At the DFT (r2SCAN) level, an O atom (bonded to 2 In, 1 Ga and 1 Zn; 2.54 Å from the defect) at interstitial H (charge -1; as H on metal; nearest metals In at 1.8 Å, Ga at 2.0 Å, Ga at 2.6 Å, Zn at 2.8 Å and In at 3.4 Å) in amorphous In-Ga-Zn oxide (In:Ga:Zn = 5:1:3) (remark: such values missed their lab check; a learned potential made the glass; usually not the lowest form at this charge) shows a quadrupole coupling C_Q of ¹⁷O of 2.62 MHz and a field-gradient asymmetry η of 0.39.